crystal & symmetry & case & functional & remark & result \\
\hline
MgZn2O3 & Amm2 & Cu substituting for Zn (site 3 of 4), 1 in 8 & LDA & doubtful: it includes the strain energy of another functional's geometry & substitutional energy 2.23 eV \\
monoclinic CuGe2P3 & Cc & (010) surface, 11.3 Å thin film & r2SCAN+D3(BJ)-ATM & - & WF 4.78 eV \\
1T-NbSe2 & P-3m1 & strontium on the niobium site, on 1 of 9 sublattice sites & HSE06 & - & DOS near EF (about ±0.4 eV) 0.376 states/eV per atom \\
monoclinic ordered Sn0.5Ge0.5Se2 & C2/c & free-standing 2D crystal, 1 ML & N12 & - & calculated energy band gap 0.44 eV \\